compound  space group  functional  remark  calculated direct gap E$_g$^dir [eV]
CaDyCuSe$_3$  Cmcm, #63  hybrid DFT (HSE06)  4f levels left out  2.09